Simulation summary

compound, space group, theory, remark, energy of mixing from LiTaO3 and LiNbO3 in the R3c structure [meV/atom]
NbTaLi2O6, "R3, No. 146", LDA, doubtful: it includes the strain energy of another functional's geometry, 1.246